AsRuO3 (R3m) was studied in PBEsol, where its mean atomic volume equals 12.8 Å³ per atom.
Within MEAM (force field), 2H-AlN (+0.5% [1-100] uniaxial strain) is found to have a strain-induced change in total energy of 0.153 meV per atom and a tension-positive uniaxial stress of 0.941 GPa.
Within RPBE, a sheet of MoSe2 (+1% biaxial strain in its plane) is found to have a strain-induced change in total energy of 2.480 meV per atom and a mean in-plane 2D stress (positive = tensile) of 1.209 N/m.
Within PBE, Ba2InTaO6 (P4/mmm) ((110) in-plane biaxial strain of -1%) (remark: doubtful) is found to have a hole effective mass (harmonic mean over directions) of 0.639 mₑ.
Within PBE+rVV10L, Co2FeAl (Fm-3m) (+1.5% [001] uniaxial strain) is found to have a magnetization M of 1.25 μB/atom. Measurements on unstrained Co2FeAl (Fm-3m) find a saturation moment per atom of 1.32 μB (low temperature compared to Tc, SQUID magnetometry).
Within PBE, Mg3Zn5O8 (Pm) is found to have a calculated energy gap of 1.55 eV.
Cu6Ir3Pt (P-6m2) ((0001) in-plane biaxial strain of +2.4%) was studied in PW91, where its calculated energy gap equals 0.00 eV.
SrHgBi (P6_3/mmc) was studied in PBE, where its ΔE_f equals -0.53 eV/atom.